Simulation summary

- Na2ThAs2 (P-3m1), (10-11) surface, 17.2 Å film: MACE-MPA-0 (machine-learned potential) surface energy 1.1 J/m²
- A-site-ordered perovskite CaCu3Mn4O12: r2SCAN lattice constant a 7.214 Å [observed: a = 7.241 Å (cubic perovskite-like, X-ray diffraction)]
- Fe9Ge (C2/m, No. 12), (010) slab, 4.0 Å film: PBEsol work function 4.9 eV
- BaCuO2 (P3121, No. 152), neutral vacancy on the Cu sublattice, 36-atom cell: HSE06 density of states within about 0.4 eV of the Fermi level 0.252 states/eV per atom